{"compound": "Ba₂Pt₃CuSn₄", "space_group": "P-4m2, No. 115", "system": "uniaxial strain ε = +4.5% along [001]", "method": "DFT (PBEsol)", "density of states within about 0.2 eV of the Fermi level [states/eV per atom]": 0.519, "uniaxial stress, positive in tension [GPa]": 2.827}
{"compound": "Au2SO3", "space_group": "P21/c", "method": "DFT-LDA", "remark": "doubtful: it includes the strain energy of another functional's geometry", "formation energy [eV per atom]": -0.68}
{"compound": "AgCuIn2Te4", "space_group": "I-42m", "method": "DFT (PBEsol)", "formation energy [eV per atom]": -0.22}
{"compound": "Ca₂PtO₄", "space_group": "Cmmm, No. 65", "system": "at 12 gigapascals", "method": "vdW-DF2", "theoretical band gap [eV]": 1.45}
{"compound": "La₃NOS₂", "space_group": "C2/m, No. 12", "method": "HSE06 hybrid DFT", "theoretical band gap [eV]": 2.95}
{"compound": "InAl4BAs6", "space_group": "P3m1", "method": "PET-MAD-S 1.6 (machine-learned potential)", "lowest optical phonon at the zone centre (negative if imaginary) [cm⁻¹]": 37.52}
{"compound": "YAgSn", "space_group": "P63mc", "system": "+3.6% biaxial strain in the (0001) plane, other dimensions held", "method": "SevenNet-0 (machine-learned potential)", "energy relative to the unstrained cell [meV/atom]": 30.93, "mean in-plane stress, positive in tension [GPa]": 5.101}
{"compound": "HfZr₃Sb₂P₂", "space_group": "P3m1, No. 156", "method": "DFT (PBEsol)", "formation energy [eV per atom]": -1.19}
{"compound": "HfCuSn", "space_group": "P6₃/mmc, No. 194", "method": "r2SCAN-L", "density of states within about 0.2 eV of the Fermi level [states/eV per atom]": 0.350}
{"compound": "NiPd₃InSb", "space_group": "P3m1, No. 156", "method": "MACE-MPA-0 (machine-learned potential)", "formation energy [eV per atom]": -0.33}
{"compound": "Sc₃In₂Al₂N₇", "space_group": "R3m, No. 160", "method": "r2SCAN+D3(BJ)-ATM", "hole mass (harmonic mean over directions) [m_e]": 0.643}
{"compound": "RhSeBr", "space_group": "P3m1, No. 156", "method": "r2SCAN+rVV10", "remark": "doubtful", "hole mass (harmonic mean over directions) [m_e]": 1.232}
{"compound": "SrLa₂Pd₉", "space_group": "R-3m, No. 166", "method": "BEEF-vdW", "density of states within about 0.4 eV of the Fermi level [states/eV per atom]": 0.535}
{"compound": "CrSiSe3", "space_group": "R-3", "method": "PBE0", "magnetic moment [μB per atom]": 0.60}
{"compound": "Ru5Ir2Si2Ge2", "space_group": "P3m1", "method": "r2SCAN meta-GGA", "remark": "doubtful: it includes the strain energy of another functional's geometry", "formation energy [eV per atom]": -0.13}
{"compound": "AgNiS₂", "space_group": "P6₃/mmc, No. 194", "system": "ε_biax = +0.75% in the (0001) plane", "method": "PET-OMat-S (machine-learned potential)", "volume [Å³ per atom]": 18.1}